formula; case; method; remark; ¹¹⁵In C_Q [MHz]; quadrupolar asymmetry
a-InGaZnO4 at a low density of 4.75 g/cm³; "In atom (bonded to 4 O; to 5 O without the defect; 3.37 Å from the defect) at an O vacancy holding two H (charge +2; as one H on metal and a hydroxyl; the missing O was bonded to 2 In and 1 Zn; nearest metals In at 2.0 Å, Zn at 2.5 Å, Zn at 2.8 Å, Zn at 3.7 Å and Ga at 4.0 Å)"; DFT-r2SCAN; "such values missed their lab check, which had only other elements; a learned potential made the glass; includes a lasting rearrangement of the glass"; -297; 0.49